Calculated properties

At the PET-OMat-S (machine-learned potential) level, tetragonal intermetallic MnPd8 (I4/mmm) (-0.5% biaxial strain in the (110) plane) shows a total energy per atom referenced to zero strain of 0.278 meV/atom and a mean in-plane normal stress in the tension-positive convention of -0.622 GPa.

According to LDA+U, hexagonal plutonium hydride (PuH3) (P63/mmc) has a largest local spin magnetic moment μ_spin of 4.027 μ_B.

At the HSE03 level, tetragonal AsOF (P41212) shows a calculated energy gap of 3.27 eV.

According to CHGNet 0.3.0 (machine-learned potential), monoclinic Bi2SbS2 (C2/m) (+4.5% biaxial strain in the (001) plane) (remark: doubtful: it relaxed to a cell whose proportions differ from the given one's by over 8%) has a total energy per atom referenced to zero strain of 1.528 meV/atom and a mean in-plane normal stress in the tension-positive convention of 0.168 GPa.

At the PBEsol level, spinel Y2CdS4 (Fd-3m) shows a m_h* (harmonic average over directions) of 0.485 m0.

At the HSE06 level, rhombohedral CdCN2 (R-3m) (+1.2% shear strain between [11-20] and [0001]) shows a calculated energy gap of 3.61 eV.

According to rVV10, monoclinic C3H6N8O (P21/c) (at 2 GPa) has a softest optical mode frequency at q = 0 (negative if unstable) of 58.13 cm-1.

At the PBEsol level, rhombohedral tungsten titanium hafnium nitride (W2Ti3Hf2N7) (R3m) shows a DOS near E_F (about ±0.4 eV) of 0.434 states/eV per atom.